underdense amorphous InGaZnO$_{4}$ of density 5.24 g/cm³, In atom (bonded to 4 O; 3.96 Å from the defect) at an O vacancy holding one H (charge -1; as H on metal; the missing O was bonded to 2 Ga and 1 Zn; nearest metals Zn at 1.5 Å, Ga at 1.7 Å, Ga at 2.1 Å, In at 3.3 Å and In at 3.8 Å)
functional: HSE06 on r²SCAN geometries
remark: such values missed their lab check, which had only other elements; a learned potential made the glass; metals trap two of the electrons, and in HSE06 such forms are almost never as stable as charge +1
¹¹⁵In NMR quadrupolar coupling parameter C_Q: 374 MHz